Simulation summary

[WC] tetragonal Cu2Ge (100) surface in #129, slab thickness = 9.2 Å: DOS near E_F (about ±0.2 eV) = 0.469 states/eV per atom